Compound & System & Method & Remark & Result \\
\hline
isolated neutral Li–Li atom pair & lowest-lying state found, measured from the free-atom dissociation limit & scalar-relativistic ωB97M-V & not checked against measurements & interaction energy (0.25 Å apart) 202.2 eV; interaction energy (0.3 Å apart) 146.8 eV; interaction energy (0.35 Å apart) 109.0 eV; interaction energy (0.4 Å apart) 81.99 eV; interaction energy (0.45 Å apart) 62.27 eV; interaction energy (0.5 Å apart) 47.72 eV \\
isolated system of one neutral oxygen atom and one neutral rubidium atom & lowest-lying state found, measured from the free-atom dissociation limit & scalar-relativistic LDA & not checked against measurements & interaction energy (1 Å apart) 41.48 eV; interaction energy (1.1 Å apart) 23.60 eV; interaction energy (1.2 Å apart) 13.17 eV; interaction energy (1.3 Å apart) 6.987 eV; interaction energy (1.4 Å apart) 3.179 eV; interaction energy (1.5 Å apart) 0.721 eV \\